{"compound": "MoRu2", "space_group": "I4/mmm", "method": "GGA-PBE", "DOS near EF (about ±0.2 eV) [states/eV per atom]": 1.330, "avg. Fermi velocity vF [10⁵ m/s]": 4.243}
{"compound": "half-Heusler LiInSn", "space_group": "F-43m", "method": "GGA-PBEsol", "DOS near EF (about ±0.2 eV) [states/eV per atom]": 0.067, "polycrystalline shear modulus in the Voigt-Reuss-Hill approximation [GPa]": 23.00, "E_VRH [GPa]": 57.69, "elastic constant C11 [GPa]": 62.50, "elastic constant C12 [GPa]": 27.50, "elastic constant C44 [GPa]": 27.61}
{"compound": "Lu", "space_group": "P63/mmc", "method": "PBE+D3", "DOS near EF (about ±0.2 eV) [states/eV per atom]": 1.600, "avg. Fermi velocity vF [10⁵ m/s]": 3.274}
{"compound": "AgNiAl3", "space_group": "P3m1", "method": "r²SCAN", "DOS near EF (about ±0.2 eV) [states/eV per atom]": 0.186}